DFT results

When an O atom (bonded to 1 Ga and 2 Zn; 3.30 Å from the defect) at interstitial H (charge -1; as H on metal; nearest metals Zn at 1.6 Å, In at 2.1 Å, Zn at 2.8 Å, In at 3.0 Å and Ga at 3.3 Å) in glassy InGaZnO4 is calculated with LAK on r²SCAN geometries (remark: such values missed their lab check; a learned potential made the glass; usually not the lowest form at this charge), the C_Q(¹⁷O) is 2.96 MHz.

We ran transition-state theory on RPBE//r²SCAN+rVV10 on the reaction Si2Cl6(g) + H* → SiCl3* + SiHCl3(g) (exchange with a surface group; the two bonds swap partners) at a surface Ge atom next to Si on H/Si(001)-(2×1) surface (cell area 2.36 nm²) (remark: not checked against measurements; a lower path may exist) and found that its log10 of the reaction rate per free site (s⁻¹) from the gas phase at 1 Torr and 400 °C is -22.1, its log10 of the reaction rate per free site (s⁻¹) from the gas phase at 1 Torr and 600 °C is -16.7, its log10 of the reaction rate per free site (s⁻¹) from the gas phase at 1 Torr and 800 °C is -13.3 and its log10 of the reaction rate per free site (s⁻¹) from the gas phase at 1 Torr and 1000 °C is -10.9.

When the vacancy–C complex (Vac_O–C_O) in baddeleyite (zirconia) (charge -1, spin 1/2, on the O site with 4 Zr at a mean 2.21 Å and the O site with 3 Zr at a mean 2.09 Å, about C1 symmetry, nucleus: Zr with 5 O at 2.07 to 2.32 Å and 1 C at 2.10 Å, 3.47 Å from the atom with the most spin) is calculated with HSE06 (remark: not checked against measurements), the e²qQ/h (⁹¹Zr) is 44.9 MHz and the nuclear quadrupole coupling asymmetry η is 0.78.

When Se on As's site in zinc-blende GaAs [F-43m] (charge +1, no free-carrier scattering, 1e20 defects/cm³) is calculated with r²SCAN + T-matrix and Boltzmann transport (remark: this method missed its lab check on dopants that give free carriers), the lattice thermal conductivity κ_L at room temperature in the mass-only approximation for defect scattering is 42.5 W m-1 K-1.

We ran LAK on r²SCAN geometries on an O atom (bonded to 2 In and 2 Zn; 3.99 Å from the defect) at interstitial H (charge -1; as a hydroxyl; nearest metals Zn at 2.4 Å, Zn at 2.5 Å, In at 2.6 Å, Zn at 2.7 Å and In at 2.9 Å) in In-Zn-O in the amorphous phase (In:Zn at. ratio 1:5) (remark: such values missed their lab check; a learned potential made the glass; it may ionize in a larger cell; metals trap two of the electrons, and in HSE06 such forms are almost never as stable as charge +1) and found that its C_Q(¹⁷O) is 3.91 MHz.

We ran LC-ωPBE-D3(BJ)/SMD//B3LYP-D4 on hydrolytic cleavage of the silicon–oxygen bond of the SiO2 model compound Si(OH)2F-OSi(OH)3 by H3O⁺ in aqueous acid (plus 3 explicit H2O, etchant conc. 1 M, proceeding associatively) (remark: this method missed its lab check; in ωB97M-V/SMD it lies below a neighboring minimum, so is no barrier from that side; probably too high, as the hydronium must stay beside the bond) and found that its Gibbs free energy of the second transition state (H transfer) relative to the separated reactants at 25 °C is 66.9 kJ mol⁻¹, its ΔG‡ for H transfer via TS3 measured from the separated reactants at 25 °C is 78.3 kJ mol⁻¹ and its G(TS4) − G(separated reactants) for Si-O cleavage at 25 °C is 77.7 kJ mol⁻¹.

When a free-standing rock-salt (Fm-3m) AlN(100) slab with 6 cation layers (bare surfaces) is calculated with LDA on r²SCAN+rVV10 geometries (remark: not checked against measurements), the E_surf (mean of both faces) is 1.71 J m⁻², the E − E_bulk(wurtzite, P63mc) is 476.8 meV per cation, the energy of the crystal that it was cut from relative to the bulk wurtzite (P63mc) phase is 188.1 meV per cation and the abs. face-to-face vacuum-level offset is 0.01 eV.

When the reaction [C2H3O2]* + Ru(tmm)(CO)3 → [C2H3O2]Ru(tmm)(CO)2* + CO (Ru(tmm)(CO)3 = tricarbonyl(trimethylenemethane)ruthenium) at a full inhibitor layer of acetic acid (bound by AcOH → C2H3O2* + H*; 3.2 per nm²), less one molecule per cell, on pristine C54-TiSi2(001) (surface cell area 1.57 nm²) is calculated with r²SCAN+rVV10 (remark: an unconfirmed saddle; the slab has a lower form), the q_Bader of the reacting O atom at the transition state is -1.22 e, the q_Bader of the reacting Ru atom at the transition state is 0.88 e and the q_Bader of the reacting C atom at the transition state is 0.70 e.